First-principles data

## CuNiTe(001) surface in P4/nmm, 17.3 Å thick layer
r²SCAN+rVV10 results
density of states within about 0.2 eV of the Fermi level: 0.531 states/eV per atom

## Al2Ga2Mn3 in C2/m
PBEsol results
density of states within about 0.2 eV of the Fermi level: 0.562 states/eV per atom
spin polarisation near the Fermi level: -20.22 %
shear modulus (Hill average): 72.61 GPa
Young's modulus (Hill average): 184.2 GPa
largest spin moment on one atom: 2.476 μB
Poisson's ratio (Hill average): 0.269

## Al3ZnCo2(110) surface in P4/mmm, 8.1 Å thick layer
MVS results
density of states within about 0.2 eV of the Fermi level: 0.406 states/eV per atom
spin polarisation near the Fermi level: -1.38 %
largest spin moment on one atom: 1.261 μB

## GaNi2Mg, (110)-oriented film, thickness of about 8 Å, with substitution of the outermost Ga by Sn
HSE06 results
density of states within about 0.2 eV of the Fermi level: 0.420 states/eV per atom

## CaLaSe2 in I41/amd
LDA results
density of states within about 0.2 eV of the Fermi level: 0.421 states/eV per atom

## ZnZrSc2(110) surface in P4/mmm, 4.5 Å thick layer
PBEsol results
density of states within about 0.2 eV of the Fermi level: 1.017 states/eV per atom

## NaMoF6 in Fm-3m, (001) surface, 12.6 Å film
SOGGA results
density of states within about 0.2 eV of the Fermi level: 0.891 states/eV per atom
spin polarisation near the Fermi level: 99.95 %
largest spin moment on one atom: 0.891 μB

## L21 AlPd2Sc(110) surface, 11.1 Å thick layer
vdW-DF-cx results
density of states within about 0.2 eV of the Fermi level: 0.597 states/eV per atom